The band of the O-H stretch of OH bonded to Si (one mode per cell) at the reacting site after the step Hf-O-H* + ZrCl4 → Hf-O-ZrCl3* + HCl (earlier: HfCl4 binds at O-H and loses Cl as HCl, then H2O replaces the grafted group's Cl with OH, releasing HCl (three times)) on α-cristobalite SiO2(101) slab bearing 4.9 single silanols (≡Si-OH) per square nanometer of surface (supercell cross-section 1.6 nm²) was studied in PBEsol (remark: not checked against measurements; the product may have lower forms; rough, from few k-points), where its sum of the two in-plane components of the infrared intensity per cell equals 320 km/mol.